Computed values

| formula | method | remark | E° vs SHE [V] |
|---|---|---|---|
| aqueous half-reaction [RuF3(OH)2(H2O)]⁻ + H⁺ + e⁻ ⇌ [RuF3(OH)(H2O)2]⁻ | ωB97M-V/SMD//B3LYP-D4 with no outer waters | this method missed its lab check; the method's mean absolute error on like measurements is 0.49 V | 0.68 |